Computed values

[r2SCAN+rVV10] stack of MoS2, WS2 and WS2 (bottom to top) in AbA BcB CbC stacking, atomic planes listed from the bottom, A/B/C for anions, layers strained to share one in-plane unit cell (remark: not checked against measurements): sheet density of electrons donated by layer 1 to layer 2 above = 0.69 ×10¹² cm⁻², sheet density of electrons donated by layer 2 to layer 3 above = 0.04 ×10¹² cm⁻²